Simulation summary

Within DFT (PBEsol), monoclinic KSc₂AgO₄ (No. 12) (uniaxial [100] strain of +1.5%) is found to have a volume of 13 Å^3/atom.
rhombohedral Ni₃Sn (No. 166) was studied in DFT (PBE), where its electronic DOS in a window of about ±0.2 eV centered on the Fermi energy equals 1.365 states/eV per atom, its mean carrier speed at the Fermi energy equals 1.849 10⁵ m/s, its spin polarization near EF equals -58.16 % and its largest on-site spin moment equals 0.675 μ_B.
Within PET-OMAD-S (machine-learned potential), trigonal ordered Ge₀.₈₇₅Si₀.₁₂₅ (No. 156) is found to have an incompressibility of 68 GPa.
Within DFT (PBEsol), monoclinic GaB₄P₅ (No. 8) is found to have a cell parameter a of 11.00 Å, a lattice parameter b of 3.300 Å, a lattice constant c of 8.166 Å, a ρ_calc of 3.428 g cm⁻³, an average distance from each atom to its closest neighbor of 1.997 Å and a ∠(a, c) of the conventional cell of 118.9 deg.